Computed values

## Mg23ZnSb4As4N8 (space group #123)
r2SCAN results
crystallographic density D_x: 4.06 g/cm³
energy above the lowest-energy combination of other phases: 16 meV per atom
atomisation energy per atom: 3.31 eV/atom

## KBaPdTaO6 (space group #216)
r²SCAN+rVV10, harmonic results
min. optical phonon freq. at Γ (DFT-r2SCAN, neg. if imag.): 145 cm⁻¹
r2SCAN maximum zone-center phonon frequency without the nonanalytic correction: 828 cm⁻¹
lowest phonon frequency at cell-doubling wave vectors from r2SCAN (negative values denote imaginary modes): 97 cm⁻¹
largest imaginary phonon frequency (r2SCAN, given as negative, 0 if none): 0 cm⁻¹
r²SCAN maximum phonon frequency ω_max: 835 cm⁻¹
average phonon frequency (r2SCAN): 325 cm⁻¹